First-principles data

[r2SCAN+rVV10] As1 Cu1 O4 (C2/m), T = 300 K: median mean free path of heat-carrying phonons = 60 nm, median velocity of the phonons responsible for heat conduction = 4.6 km s⁻¹, thermal-conductivity-weighted median phonon lifetime = 11 ps
[r2SCAN with spin–orbit coupling] Al10 Mg1 O16 (R3m), conduction electrons: thermoelectric power (TEP) at room temperature with doping of 1e+18 per cubic centimetre = -378 μV/K, thermoelectric power (TEP) at room temperature with doping of 1e+19 per cubic centimetre = -190 μV/K, thermoelectric power (TEP) at room temperature with doping of 1e+20 per cubic centimetre = -57 μV/K
[r2SCAN] Mg1 O8 P2 Sn1 (C2/m): strongest infrared line wavenumber = 909 cm⁻¹, integrated IR intensity (strongest peak) = 2334 km/mol, sum of IR intensities = 8716 km/mol, max. polar LO freq. = 1283 cm⁻¹
[r2SCAN] Mg1 O6 Pd1 Te1 (P-31c): O c-axis RMS displacement at 298 K = 0.077 Å, √⟨u_⊥c²⟩ of O at 298 K = 0.071 Å
[r2SCAN+U] Ge1 Li2 O5 V1 (P4/nmm): V–O nearest-neighbor distance = 1.64 Å, Ge–O nearest-neighbor distance = 1.75 Å, Li–O nearest-neighbor distance = 2.03 Å
[r2SCAN] Ba2 Li2 S5 U1 (C2/m): upper limit of the phonon spectrum = 473 cm⁻¹, highest long-wavelength LO phonon frequency ω_LO = 473 cm⁻¹, arithmetic mean of the phonon frequencies = 197 cm⁻¹, Debye temperature Θ_D based on the mean phonon frequency ⟨ω⟩ = 379 K, width of the largest phonon bandgap = 42 cm⁻¹, ZPE = 36.7 meV atom⁻¹
[r2SCAN] barytocalcite barium calcium carbonate: root-mean-square displacement of barium atoms along a at 298 K = 0.090 Å, √⟨u_b²⟩ of Ba at 298 K = 0.098 Å, Ba c-axis RMS displacement at 298 K = 0.102 Å, root-mean-square displacement of calcium atoms along a at 298 K = 0.089 Å, √⟨u_b²⟩ of Ca at 298 K = 0.083 Å, Ca c-axis RMS displacement at 298 K = 0.091 Å
[r2SCAN] Rb₃Co(CN)₆ (rubidium hexacyanocobaltate(III)) (P2₁/c): upper limit of the phonon spectrum = 2206 cm⁻¹, arithmetic mean of the phonon frequencies = 497 cm⁻¹, Debye temperature Θ_D based on the mean phonon frequency ⟨ω⟩ = 953 K, width of the largest phonon bandgap = 1575 cm⁻¹, ZPE = 92.4 meV atom⁻¹, constant-volume specific heat capacity at 298 K = 0.626 J g⁻¹ K⁻¹